LaCeIr2Ga6 (Amm2, no. 38) was studied in MACE-MPA-0 (machine-learned potential), where its lowest optical phonon frequency at Γ (imaginary shown as negative) equals 45.80 cm-1.